DFT-PBEsol predicts that silicon on the oxygen site (6-fold site) in trigonal Ba3Nb2O9Sr in P-3m1 (1 in 18) has a substitution energy of 8.22 eV.